Calculated properties

We ran r2SCAN+U on SrCaCoP2O8 (space group #2) and found that its second-order elastic constant C44 is 45.5 GPa, its second-order elastic constant C55 is 41.0 GPa, its second-order elastic constant C66 is 31.3 GPa, its second-order elastic constant C14 is 7.3 GPa, its second-order elastic constant C15 is 11.1 GPa and its second-order elastic constant C16 is 3.2 GPa.

When C6H17NO2P2 (space group #2) is calculated with r2SCAN+rVV10, the second-order elastic constant C11 is 26.2 GPa, the second-order elastic constant C12 is 10.6 GPa, the second-order elastic constant C13 is 8.6 GPa, the second-order elastic constant C22 is 18.3 GPa, the second-order elastic constant C23 is 10.0 GPa and the second-order elastic constant C33 is 26.5 GPa.

We ran r2SCAN meta-GGA on Au3Zr2 (space group #129) and found that its second-order elastic constant C11 is 186 GPa, its second-order elastic constant C12 is 142 GPa, its second-order elastic constant C13 is 117 GPa, its second-order elastic constant C33 is 238 GPa, its second-order elastic constant C44 is 64.6 GPa and its second-order elastic constant C66 is 99.1 GPa.

We ran r2SCAN+rVV10 on ZnCaSrSbP (space group #36) and found that its second-order elastic constant C44 is 25.8 GPa, its second-order elastic constant C55 is 30.2 GPa and its second-order elastic constant C66 is 30.7 GPa.